With transition-state theory on rev-vdW-DF2//r²SCAN+rVV10 (no better than guessing on published processes), we obtain for the initial uptake of pentakis(dimethylamido)tantalum after the inhibitor (dimethylamino)trimethylsilane (100 Pa; a layer with a one-molecule gap in each cell wherever it stays) on clean Cu(111) vs. amorphous SiO2 with 4.1 OH/nm² (at 10 Pa precursor) (remark: this method missed its lab check on sticking probabilities; first steps on ideal surfaces, not a film's selectivity; one patch of a glass that a learned potential made; the slab has a lower form; this approach missed its lab check on selectivity; uptake on Cu(111) may be too high; uptake on SiO2 may be too high) an orders of magnitude by which uptake on Cu(111) is faster than on SiO2 at 150 °C of 10.7 and an orders of magnitude by which uptake on Cu(111) is faster than on SiO2 at 250 °C of 9.2.